Simulation summary

Task: estimate the LDA result for rhombohedral ScInAl2N4 (scandium indium aluminum nitride) (R3m, no. 160).
Answer: computed E_g^dir 2.334 eV

Q: What does HSE06 give for tetragonal V-Cu-Al compound VCuAl2 (P4/mmm, no. 123) (remark: without LO-TO splitting)?
A: The highest Γ-point phonon frequency is 385 cm^-1.

Task: estimate the r2SCAN result for cubic KBaSb (potassium barium antimonide) (F-43m, no. 216).
Answer: atomic volume 46.7 Å³ per atom

Task: estimate the PBE0 result for triclinic MgZnSn2P3Sb (P1, no. 1).
Answer: computed E_g^dir 1.878 eV

Q: What does PBEsol give for MgCa2F6 (P-31m) (+3% uniaxial strain along [0001])?
A: The lowest zone-center optical phonon frequency (negative if imaginary) is -52.37 cm^-1, the orientationally averaged electronic relative permittivity ε_r,∞ is 2.173, the directionally averaged long-wavelength refractive index is 1.474 and the birefringence (n_e − n_o) is -0.041.

Task: estimate the r2SCAN result for tetragonal BaCrNiAs2 (barium chromium nickel arsenide) (I-4m2, no. 119) ((100) biaxial strain, ε_∥ = +3.6%, ε_⊥ = 0) (remark: doubtful).
Answer: density of states N(E) averaged over approximately E_F ± 0.2 eV 0.402 states/eV per atom, spin polarisation of the electronic states near the Fermi level 97.15 %, largest on-site spin moment 3.011 μB, elastic strain energy 24.73 meV per atom and direction-averaged in-plane stress σ_ip (positive for tension) 4.793 GPa

Q: What does PBEsol give for Y4AgIn (P4/mmm) (remark: without LO-TO splitting)?
A: The highest Γ-point phonon frequency is 145 cm^-1.

Task: estimate the optB88-vdW result for monoclinic Sr4CdPbP2As2 (Pm, no. 6) (remark: doubtful: it includes the strain energy of another functional's geometry).
Answer: E_form -0.89 eV per atom